Simulation summary

crystal & symmetry & system & method & unit-cell parameter a [Å] & c [Å] & calculated density [g/cc] & average nearest-neighbor distance ⟨d_NN⟩ [Å] & distance from tin to the closest atom in its first coordination shell [Å] & longest Sn–X distance (X = first-shell neighbor) [Å] \\
\hline
trigonal HfSn2O6 & P-31m & +1.2% uniaxial strain along [0001] & DFT (r2SCAN) & 5.237 & 4.603 & 7.774 & 2.073 & 2.068 & 2.068 \\